formula  space group  system  functional  remark  result
monoclinic HfO2  -  nitrogen–fluorine complex (NO–FO), charge-state-specific ground-state geometry  DFT-r2SCAN  the pair may not be bound; the supercell may bias an open shell's anisotropy; not checked against measurements  dE_f/dε_∥ ((001) biaxial strain, tension positive, charge state +3, E_F = E_VBM) -34 meV/%; slope of defect formation energy vs. tensile strain, uniaxial stress along [100], charge +3, Fermi level at the valence band edge 49 meV/%
α-Al2O3  R-3c, rhombohedral  niobium-on-aluminum substitution (NbAl), charge-state-specific ground-state geometry  DFT-r2SCAN  the supercell may bias an open shell's anisotropy; not checked against measurements  dE_f/dε_∥ ((001) biaxial strain, tension positive, charge state +1, E_F = E_VBM) -173 meV/%; minimum ∂E_form/∂ε over orientations, uniaxial tension along [100] with lateral relaxation, charge state +1, Fermi level at E_v -77 meV/%; formation energy change per unit tensile strain under [100] uniaxial stress, highest value over orientations, q = +1, E_F at the valence band maximum -44 meV/%